Simulation summary

When Au on Ge's site in zinc-blende GeSi [F-43m] (ordered model, charge +1) is calculated with DFT (PBEsol) (remark: rough, as its electronic state depends on the k-points; the force constants are rough), the Au–Si stretching force constant for the 4 nearest Si neighbors is 6.0 eV/Å².